{"compound": "MgCdZn2S4", "space_group": "I-42m", "system": "+1.5% uniaxial strain along [110]", "method": "PET-OMAD-S+D3(BJ) (machine-learned potential)", "volume [Å³ per atom]": 20.8}
{"compound": "tetragonal Cu2AuPS4", "space_group": "I-42m", "method": "r2SCAN+D4", "volume [Å³ per atom]": 18.0}
{"compound": "orthorhombic RuNO2F6", "space_group": "Cmmm", "system": "under 6 GPa pressure", "method": "CHGNet 0.3.0+D3(BJ) (machine-learned potential)", "volume [Å³ per atom]": 11.0}
{"compound": "Ga2TeSH2", "space_group": "P1", "method": "r2SCAN+D3(BJ)", "volume [Å³ per atom]": 21.3}
{"compound": "tetragonal InAgAuSn", "space_group": "I-4m2", "method": "HSE06 hybrid DFT", "volume [Å³ per atom]": 21.1}
{"compound": "hexagonal Cu4Zr3Ge2", "space_group": "P-62m", "method": "DFT (PBEsol)", "volume [Å³ per atom]": 15.5}
{"compound": "WNi3", "space_group": "Pm-3n", "method": "MS1", "volume [Å³ per atom]": 11.7}
{"compound": "chalcopyrite zinc silicon arsenide", "method": "DFT-LDA", "volume [Å³ per atom]": 20.9}